We ran transition-state theory on r²SCAN+rVV10 on MoO2Cl2 adsorbed on a full inhibitor layer of phenylphosphonic acid (bound by PhPO3H2 + OH* → PC6H6O3* + H2O; 3.4 per nm²), less one molecule per cell, on amorphous SiO2 with 4.1×10¹⁴ OH/cm² (1.45 nm² periodic slab, gas held at 10 Pa) (remark: not checked against measurements; one patch of a glass that a learned potential made; the slab has a lower form; with estimated vibrations) and found that its lg θeq for molecular adsorption at 400 °C, with no reactions considered is -3.8.
When H2 adsorbed on Ru(chd)(CO)3-dosed a-HfO2, 6.7 OH/nm², i.e. Ru(chd)(CO)3 → Ru(chd)(CO)2* + CO (1.19 nm² periodic slab, gas held at 10 Pa) is calculated with transition-state theory on rev-vdW-DF2//r²SCAN+rVV10 (remark: not checked against measurements; one patch of a glass that a learned potential made), the lg θeq for molecular adsorption at 250 °C, with no reactions considered is -7.9.